| Formula | Case | Functional | Remark | Initial-state Zn 1s binding energy relative to the average for zinc in the defect-free film [eV] | Initial-state Zn 1s core-level binding energy shift relative to the same atom in the defect-free structure [eV] |
|---|---|---|---|---|---|
| amorphous gallium-zinc oxide (1:2 Ga:Zn) | Zn atom (bonded to 4 O; 3.56 Å from the defect) at an O vacancy holding two H (charge +2; as one H on metal and a hydroxyl; the missing O was bonded to 1 Ga and 3 Zn; nearest metals Zn at 1.7 Å, Zn at 2.0 Å, Zn at 2.9 Å, Ga at 3.0 Å and Zn at 3.1 Å) | r2SCAN meta-GGA | not checked against measurements; a learned potential made the glass; includes a lasting rearrangement of the glass; without the cell's charged background, about 0.2 eV higher per unit of positive charge; with the core hole its sign may differ | -0.18 | -0.06 |